DFT results

1. initially bare 4H-SiC(11-20) after adsorption of 14.9 H per nm², 1.07 nm² cell: r2SCAN+rVV10 (remark: this method missed its lab check on level shifts) E_vac(modified) − E_vac(unmodified), each relative to the potential deep in the slab -0.95 eV
2. SrTiO3 [Pm-3m], cleavage on the (111) plane, cubic perovskite structure, a cut that shares one atomic plane's atoms between the two sides, with O outermost on one side and Sr and O on the other: r2SCAN meta-GGA (remark: in r2SCAN the structure is unstable, or nearly so, even before it's strained; this cut was chosen for its relaxed work, and a flat one may break fewer bonds) cleavage stress σ at an opening of 1.4 Å (unrelaxed) 19.9 GPa, cleavage stress σ at an opening of 1.9 Å (unrelaxed) 11.0 GPa, cleavage stress σ at an opening of 2.6 Å (unrelaxed) 4.48 GPa, cleavage stress σ at an opening of 3.6 Å (unrelaxed) 1.26 GPa
3. a-In-Zn-O (cation ratio In:Zn = 1:2), O atom (of a hydroxyl; neighbours Zn at 2.07 Å (which has 5 O), Zn at 2.13 Å (4 O), In at 2.36 Å (6 O); H at 0.968 Å; 0.97 Å from the defect) at interstitial H (charge +1; as a hydroxyl; nearest metals Zn at 2.5 Å, Zn at 2.5 Å, Zn at 2.7 Å, Zn at 2.7 Å and In at 2.8 Å): HSE06 ΔSCF on r2SCAN geometries (remark: a learned potential made the glass; without the cell's charged background, about 0.2 eV higher per unit of positive charge) O 1s core-level binding energy shift relative to the O average in the defect-free film 1.43 eV
4. hafnium silicate [#141], N_O center: r2SCAN meta-GGA unpaired electron number in the q = +5 state 0.0, unpaired electron number in the q = +4 state 1, unpaired electron number in the q = 0 state 1, unpaired electron number in the q = -1 state 0.0, on-site magnetic moment of N in the +4 charge state, integrated over the PAW sphere 0.52 μ_B, on-site magnetic moment of N in the 0 charge state, integrated over the PAW sphere 0.55 μ_B
5. commensurately grown Si0.5Ge0.5 on the (001) surface of silicon, Ge atom (bonded to 3 Si at 2.41 to 2.46 Å; 3.5 Å from the defect's centre; 0.5 Å into the Si0.5Ge0.5 from the interface) at a Si vacancy (charge -2; 2.0 Å into the Si from the interface) in a stack: PBEsol ΔSCF on HSE06 geometries (remark: atoms' shifts narrowly missed their lab check; one small model of the interface) Ge 2p chemical shift relative to the same atom in the absence of the defect -0.93 eV, initial-state Ge 2p binding energy shift relative to the same atom in the defect-free structure -0.83 eV, core-hole screening contribution to the Ge 2p shift with respect to the same atom in the absence of the defect -0.10 eV
6. a free-standing (101) film of 5 cation layers cut from tetragonal (P42/nmc) ZrO2, indexed on a 3.6 × 3.6 × 5.2 Å cell, with 4 × (O replaced by 2 F) on each face per 45 Å² cell: PBEsol on r2SCAN+rVV10 geometries (remark: not checked against measurements; it may have no barrier to the lower form; only metastable) surface energy σ (mean of both faces, relative to the crystal and free HF and H2O at 0 K) -0.84 J m-2, ΔE vs. bulk m-phase (P21/c) and free HF and H2O at 0 K -158.8 meV per cation, absolute vacuum-level difference between the two surfaces 0.02 eV
7. trimolybdenum silicide [#223], single additional Ta atom, having taken the site of one Mo, which it pushed off: r2SCAN meta-GGA Bader charge on Ta 0.88 e, atomic magnetic moment of tantalum 0 μ_B, relaxation volume 28.4 Å³, d_min(Ta-Mo) 2.51 Å, d_min(Ta-Si) 2.70 Å
8. reactant complex (RC) of V(N(CH3)2)4 + CH3OH → V(N(CH3)2)3(CH3O) + HN(CH3)2, a gas-phase protolysis, doublet: ωB97X-D3(BJ) relative entropy at 298 K and 1 bar (vs. separated reactants) -136.7 J/(mol K), total Hirshfeld charge of the reactant 1 fragment 0.08 e, Nα − Nβ on the first reactant fragment 1.00
9. aqueous conversion of [Sn(C2H3O2)(OH)(H2O)] (distorted trigonal pyramidal, singlet, ligand bound by 1 carboxyl O) to [Sn(C2H3O2)(OH)(H2O)] (seesaw, singlet, ligand bound by 2 carboxyl O), ligand, in any protonation state: acetate: ωB97M-V/SMD//B3LYP-D4 with no outer waters (remark: not checked against measurements) standard Gibbs energy change at 25 °C -2.3 kJ mol⁻¹
10. corundum-type gallium oxide, Zn_Ga center, charge +1, 2 unpaired electrons, no free-carrier scattering, 1e20 defects/cm³: HSE06 (partly with r2SCAN force constants) + T-matrix and Boltzmann transport (remark: the same calculation in r2SCAN missed its lab check on dopants that give free carriers; the defect's scattering is probably a little low; leaves out scattering by the defect's spin or reorientation; the change in the bonds probably reaches beyond the atoms calculated) mean phonon-defect scattering rate τ⁻¹ at 1.5 THz from the force-constant perturbation VK alone 3.1 ns⁻¹, mean phonon-defect scattering rate τ⁻¹ at 2 THz from the force-constant perturbation VK alone 12 ns⁻¹, mean phonon-defect scattering rate τ⁻¹ at 3 THz from the force-constant perturbation VK alone 98 ns⁻¹, mean phonon-defect scattering rate τ⁻¹ at 4 THz from the force-constant perturbation VK alone 83 ns⁻¹, mean phonon-defect scattering rate τ⁻¹ at 6 THz from the force-constant perturbation VK alone 84 ns⁻¹, mean phonon-defect scattering rate τ⁻¹ at 8 THz from the force-constant perturbation VK alone 120 ns⁻¹
11. hydroxylated α-Al2O3(0001) (15.3 bridging OH nm⁻²), reaction O-H* + (O)2Zr(C5H5)(NMe2)* → (O)3Zr(C5H5)* + HNMe2 (later ligand exchange; following O-H* + ZrCp(NMe2)3 → O-Zr(C5H5)(NMe2)2* + HNMe2 and then O-H* + O-Zr(C5H5)(NMe2)2* → (O)2Zr(C5H5)(NMe2)* + HNMe2; the grafted Zr is bonded to three O of the surface), 1.37 nm² cell: HSE06-D3(BJ)//r2SCAN+rVV10 (remark: not checked against measurements; the proton has already passed before the step; the starting fragment isn't quite the equation's) reaction energy to the separated products 1.08 eV, reaction energy with the products still adsorbed 0.62 eV, desorption energy E_des of the gaseous product 0.46 eV
12. W_4/SiO2(101) (α-cristobalite, 4.9 Si-H nm⁻²), lowest form found, unreacted with the surface: HSE06+D3(BJ)//r2SCAN+rVV10 (remark: the same calculation in r2SCAN+rVV10 missed its lab check; rests on an intact structure that is metastable against reacting with the surface) per-atom dissociation energy of the supported cluster into isolated adatoms 2.92 eV, binding energy per atom relative to free atoms (positive = bound) 3.44 eV, energy cost of dividing into two surface-bound clusters with 2 and 2 atoms 4.91 eV